Simulation summary

Formula & Symmetry & System & Theory & Remark & Energy of formation [eV] \\
\hline
WMoS$_2$Se$_2$ & P3m1 & neutral S vacancy (site 1 of 4), 36-site supercell, all Δμ = 0 relative to the elemental phases & DFT (LDA) & doubtful: it includes the strain energy of another functional's geometry & 3.52 \\
HfZrTi$_2$O$_8$ & Pm & neutral Hf on the Ti site (site 1 of 2), 24-site supercell, all Δμ = 0 relative to the elemental phases & DFT (PBE) & - & -0.90 \\
Ge$_2$N$_2$O & Cm & neutral Ge vacancy, 30-site supercell, all Δμ = 0 relative to the elemental phases & revPBE+D3(BJ) & doubtful: it includes the strain energy of another functional's geometry & 8.95 \\
ordered Si$_{0.5}$Ge$_{0.5}$ & P1 & neutral Ge vacancy (site 4 of 4), 32-atom simulation cell, Si-rich chemical potentials & DFT (PBE) & doubtful: it includes the strain energy of another functional's geometry & 3.30 \\
CoNi2S4 & I41/amd & neutral Ni-on-Co antisite, 28-atom cell, from the pure elements & MACE-MPA-0 (machine-learned potential) & - & 0.07 \\
ordered W$_{0.125}$Mo$_{0.875}$N & Pmm2 & neutral Mo vacancy (site 5 of 5), 32-site supercell, all Δμ = 0 relative to the elemental phases & DFT (r2SCAN) & - & -0.14 \\
ordered Ge$_{0.875}$Si$_{0.125}$ & Amm2 & neutral Ge on the Si site, 32-atom simulation cell, Ge-rich chemical potentials & SevenNet-l3i5 (machine-learned potential) & - & -0.01 \\
K$_2$TaNbO$_6$ & Fm$\bar{3}$m & neutral interstitial O, 30-site supercell, all Δμ = 0 relative to the elemental phases & MACE-MPA-0 (machine-learned potential) & - & 3.85 \\
Hf$_6$Al$_2$CN & C2/m & neutral Al vacancy, 30-site supercell, all Δμ = 0 relative to the elemental phases & r2SCAN+D3(BJ) & doubtful: it includes the strain energy of another functional's geometry & 3.23 \\
Ga$_3$Al$_2$P$_4$As & Cm & neutral Ga on the P site (site 3 of 4), 30-site supercell, all Δμ = 0 relative to the elemental phases & DFT (LDA) & doubtful: it includes the strain energy of another functional's geometry & 3.26 \\
HgZnS2 & R3m & neutral Hg vacancy (site 1 of 2), 32-atom cell, from the pure elements & DFT (PBE) & doubtful & 1.92 \\
Ca$_3$BN$_3$ & P4/mmm & neutral N vacancy (5-fold site), 28-site supercell, all Δμ = 0 relative to the elemental phases & DFT (r2SCAN) & doubtful: it includes the strain energy of another functional's geometry & 4.46 \\
TaWTe$_4$ & P$\bar{6}$m2 & neutral W vacancy, 24-site supercell, all Δμ = 0 relative to the elemental phases & PET-OMAD-S (machine-learned potential) & doubtful: it includes the strain energy of another functional's geometry & 2.26 \\
Zr3NbC4 & R-3m & neutral Zr vacancy (site 2 of 2), 32-atom cell, from the pure elements & r2SCAN+rVV10 & doubtful: it includes the strain energy of another functional's geometry & 9.45 \\
Si$_6$GeC$_5$ & P31m & neutral Si on the C site (site 1 of 2), 36-site supercell, all Δμ = 0 relative to the elemental phases & SevenNet-l3i5+D3(BJ) (machine-learned potential) & - & 2.95 \\
Ga$_2$AlSb$_3$ & Cm & neutral Sb vacancy (next to 2 Al and 2 Ga), 30-site supercell, all Δμ = 0 relative to the elemental phases & DFT (PBEsol) & doubtful & 2.84 \\
Mg$_2$ZnO$_3$ & C2/m & neutral O vacancy (site 1 of 2), 36-site supercell, all Δμ = 0 relative to the elemental phases & MACE-MPA-0 (machine-learned potential) & - & 6.13 \\
W$_3$Ge$_2$Si$_4$ & Fmm2 & neutral Si vacancy (next to 2 Ge, 3 Si and 5 W), 27-site supercell, all Δμ = 0 relative to the elemental phases & rSCAN & doubtful: it includes the strain energy of another functional's geometry & 2.17 \\
SnCuO$_2$ & Pm & neutral Cu vacancy (site 1 of 3), 24-site supercell, all Δμ = 0 relative to the elemental phases & DFT (PBE) & - & 0.87 \\
PdPt$_3$S$_4$ & Fmmm & neutral Pd on the Pt site (site 2 of 2), 24-site supercell, all Δμ = 0 relative to the elemental phases & PET-OMAD-S (machine-learned potential) & - & 0.10 \\
ilmenite-type LiAsO$_3$ & - & neutral As vacancy, 40-site supercell, all Δμ = 0 relative to the elemental phases & DFT (LDA) & doubtful & 12.60 \\
TaNbN & P31m & neutral interstitial N, 27-site supercell, all Δμ = 0 relative to the elemental phases & DFT (PBEsol) & - & -1.57 \\
TaNb$_2$Ru$_9$ & P4/mmm & neutral Nb vacancy, 24-site supercell, all Δμ = 0 relative to the elemental phases & DFT (PBE) & - & 4.18 \\
Ti$_2$AlN & P6$_3$/mmc & neutral H at an interstitial site, 32-site supercell, all Δμ = 0 relative to the elemental phases & DFT (r2SCAN) & doubtful: it includes the strain energy of another functional's geometry & 0.11 \\
In2Ga2AlAs5 & R3m & neutral Al-on-As antisite (next to 1 Al and 3 In), 40-atom cell, from the pure elements & PET-OMat-S (machine-learned potential) & - & 2.24 \\
FeB-type HfSi & - & neutral B at an interstitial site, 32-atom simulation cell, Hf-rich chemical potentials & PET-OMAD-S (machine-learned potential) & - & 1.40 \\
bcc V & - & neutral C at an interstitial site, 32-site supercell, all Δμ = 0 relative to the elemental phases & MACE-MPA-0 (machine-learned potential) & - & -0.44 \\
HfTi4N5 & C2/m & neutral Ti vacancy (site 2 of 2), 30-atom cell, from the pure elements & DFT (PBEsol) & - & 3.34 \\
CuAlTi$_2$O$_6$ & R3 & neutral Cu vacancy, 40-site supercell, all Δμ = 0 relative to the elemental phases & PET-OMat-S+D3(BJ) (machine-learned potential) & - & -0.31 \\
Mg2CdHgTe4 & Pm & neutral Te-on-Hg antisite, 32-atom cell, from the pure elements & DFT (PBEsol) & - & 1.70 \\
rutile-type IrO$_2$ & - & neutral Ir vacancy, 24-atom simulation cell, Ir-rich chemical potentials & BLYP & doubtful: it includes the strain energy of another functional's geometry & 3.03 \\
ZrAs$_2$ & Pnma & neutral Zr vacancy, 24-atom simulation cell, Zr-rich chemical potentials & DFT (PBE) & - & 3.95 \\